Computed values

cleavage of adsorbed CH₃NC(CH₃)(O)NCH₃ into a surface-bound N,N'-dimethylacetamidinate ligand and one oxygen adatom on Ru(101̄5), Me-amd: N,N'-dimethylacetamidinate
functional: rev-vdW-DF2
remark: this method missed its lab check
activation barrier relative to the adsorbed reactant: 0.50 eV

the reaction HCOOH* → COOH* + H* on Mo(110) precovered with 2.3 (Cp) per nm², 1.75 nm² cell
functional: optB88-vdW//rev-vdW-DF2
remark: the same calculation in rev-vdW-DF2 missed its lab check on clean surfaces' barriers
activation barrier relative to the adsorbed reactant: 0.35 eV
E_a,rev (from separately adsorbed products): 0.90 eV